{"compound": "zinc selenide (ZnSe)", "space_group": "Pmmn", "system": "(100) surface, t_film = 8.0 Å", "method": "DFT (PBEsol)", "surface energy γ [J m-2]": 0.35, "expt.": "ZnSe (F-43m): surface energy 0.6 J/m² ((110) face, fracture energy, fracture experiments)"}
{"compound": "RhNi3Al4", "space_group": "P4/mmm", "system": "(110) surface, 10.2 Å film", "method": "DFT (r2SCAN)", "vacuum work function [eV]": 4.85}
{"compound": "Pd₂Sc₂Sn(0001) surface", "space_group": "R3̄m", "system": "t_film = 14.7 Å", "method": "hybrid DFT (HSE06)", "vacuum work function [eV]": 3.01}
{"compound": "Ti3InAl2", "space_group": "P4/mmm", "system": "(110) surface, 8.1 Å film", "method": "DFT (r2SCAN)", "electronic DOS in a window of about ±0.2 eV centered on the Fermi energy [states/eV per atom]": 1.066}
{"compound": "Ge₄SSe₂Te", "space_group": "Pm", "system": "2D sheet, 1 monolayer", "method": "r2SCAN+rVV10", "computed Eg (direct) [eV]": 1.517}
{"compound": "RuRh3Co2", "space_group": "P3m1", "system": "(11-20) surface, 6.6 Å film", "method": "hybrid DFT (HSE06)", "electronic DOS in a window of about ±0.2 eV centered on the Fermi energy [states/eV per atom]": 0.455, "spin polarisation near the Fermi level [%]": -28.18, "largest local magnetic moment (spin contribution) [μ_B]": 2.256}
{"compound": "NbMoSi", "space_group": "Pnma", "method": "PET-MAD-S 1.6 (machine-learned potential)", "shear modulus (VRH average) [GPa]": 105.7, "aggregate Young's modulus Y (VRH) [GPa]": 267.3, "Poisson's ratio (Voigt–Reuss–Hill average)": 0.264, "longitudinal sound velocity vl (polycrystalline) [km s⁻¹]": 6.532, "aggregate shear-wave velocity VS [km s⁻¹]": 3.696, "ΘD (elastic) [K]": 490.6}
{"compound": "Ta2RhAl3", "space_group": "P63/mmc", "system": "Sc substituting for Ta, 1 in 12", "method": "DFT (r2SCAN)", "a [Å]": 5.157, "lattice parameter c [Å]": 8.002, "⟨dNN⟩ (dopant site, 16-fold coordination) [Å]": 3.035, "atomic volume change ΔΩ/Ω0 [%]": 0.970}
{"compound": "Ta6MoW4Co", "space_group": "Imm2", "method": "PET-OMat-S (machine-learned potential)", "atomic volume [Å³ per atom]": 16.6}
{"compound": "CuHo₃S₇Si", "space_group": "P6₃", "system": "neutral S vacancy (V_{S}) (site 1 of 3), 24-atom simulation cell", "method": "DFT (PBEsol)", "average outward displacement of the defect's nearest neighbors [Å]": -0.153, "max. displacement of host atoms [Å]": 0.153}
{"compound": "AlNOZn", "space_group": "Pca2₁", "method": "mBEEF", "electron effective mass [m₀]": 0.31}
{"compound": "CuNb₄RuW₂", "space_group": "R3̄m", "system": "Ta on the W site (Ta_{W}), substitution level 1/8", "method": "PET-OMat-S (machine-learned potential)", "energy of substitution [eV]": 0.07}
{"compound": "Al₃Ge₂PtY₃", "space_group": "P6̄2m", "system": "neutral O at an interstitial site (Oᵢ), 27-atom cell, chemical potentials of the pure elements", "method": "DFT (PBEsol)", "energy of formation [eV]": -2.99}
{"compound": "AlO₄W(010) surface", "space_group": "P2₁/c", "system": "t_film = 9.0 Å", "method": "DFT (r2SCAN)", "vacuum work function [eV]": 4.78}
{"compound": "MgNb2Rh3", "space_group": "P4/mmm", "system": "(110) surface, 4.1 Å film", "method": "DFT (r2SCAN)", "vacuum work function [eV]": 4.12}
{"compound": "NiAs-type aluminum phosphide", "space_group": "P6₃/mmc", "system": "Ni on the Al site (Ni_{Al}), substitution level 1/18", "method": "DFT (PBEsol)", "electronic DOS in a window of about ±0.4 eV centered on the Fermi energy [states/eV per atom]": 0.233}